At the LDA level, Fe3AlInSi3 (space group P-1) (remark: doubtful: it includes the strain energy of another functional's geometry) shows a mixing energy relative to Fe3Al2Si3 and Fe3In2Si3 in the P-1 structure of -15.38 meV atom⁻¹.